{"compound": "wurtzite aluminum nitride", "system": "Al-site Mo (Mo_{Al}), charge -1, spin 2, about C1 symmetry, nucleus: Al with 4 N at 1.82 to 1.91 Å, 3.21 Å from the atom with the most spin", "method": "HSE06 hybrid DFT", "remark": "the isotropic part lacks core polarization", "isotropic ²⁷Al hyperfine coupling a [MHz]": 6.32, "axial ²⁷Al hyperfine coupling b (A∥ = a + 2b) [MHz]": -0.46}
{"compound": "θ-aluminum oxide", "space_group": "C2/m, #12", "system": "pair made of O-site N and O-site F (N_{O}–F_{O}), charge -1, spin 1/2, on the O site with 3 Al at a mean 1.83 Å and the O site with 4 Al at a mean 1.93 Å, about C1 symmetry, nucleus: Al with 3 O at 1.77 to 1.80 Å and 1 F at 1.82 Å, with the most spin", "method": "HSE06 hybrid DFT", "remark": "this charge is never the stable one; the isotropic part lacks core polarization", "isotropic ²⁷Al hyperfine coupling a [MHz]": 488, "axial ²⁷Al hyperfine coupling b (A∥ = a + 2b) [MHz]": 23.8}